First-principles data

r2SCAN+U+rVV10 predicts that Fr3Fe2Cl8 (C2/m) has a μ_Fe of 3.73 μB.
r2SCAN predicts that Pd8Ga2Sn (C2/m) has a Pd 4d partial density of states at the Fermi level per eV per Pd atom of 0.27, a Ga 4s partial density of states at the Fermi level per eV per Ga atom of 0.091, a Ga 4p partial density of states at the Fermi level per eV per Ga atom of 0.31, a Sn 5s partial density of states at the Fermi level per eV per Sn atom of 0.086 and a Sn 5p partial density of states at the Fermi level per eV per Sn atom of 0.38.
r2SCAN predicts that LaRh6Si3Sb (P-6m2) has an average volume per atom of 15.8 Å^3/atom.
r2SCAN gives CrFe8 (I4/mmm) a L* value of 81, a CIELAB a* of -1, a colour coordinate b* of 2 and a chroma (C*_ab) of 2.
r2SCAN predicts that YbAlB4 (Pbam) has an unscreened intraband plasma energy of 3.12 eV, a minimum unscreened ħω_p over polarizations of 2.16 eV, a lowest bulk plasmon energy of 19.23 eV, a solar-weighted absorptance of an optically thick sample of 48 %, a visible light transmission (VLT) through a 10 nm film of 41 % and a hyperbolic window width of 0.00 eV.
r2SCAN+rVV10 predicts that MgInPuCl6 (P-31c) has a nearest-neighbour bond length d(Mg–Cl) of 2.51 Å, a nearest-neighbour bond length d(Pu–Cl) of 2.73 Å and a nearest-neighbour bond length d(In–Cl) of 3.13 Å.
r2SCAN+rVV10 predicts that Eu(SH)I (P6_3mc) has a CBM effective mass of 0.67 m₀.
r2SCAN gives Gd3In (Pm-3m) a μ_Gd of 7.55 μB and a μ_In of -0.21 μB.